DFT results

| Compound | Symmetry | Case | Functional | Remark | Formation energy [eV] |
|---|---|---|---|---|---|
| Zr5Cu3 | P4/mmm | neutral O interstitial, 32-atom cell, Zr-rich | DFT (LDA) | doubtful: it includes the strain energy of another functional's geometry | -5.7 |
| Ga2 N4 Sn1 Zn1 | I4̄, No. 82 | neutral antisite tin on the zinc sublattice, 40-site supercell, all Δμ = 0 relative to the elemental phases | r2SCAN+D3(BJ) | - | 3.3 |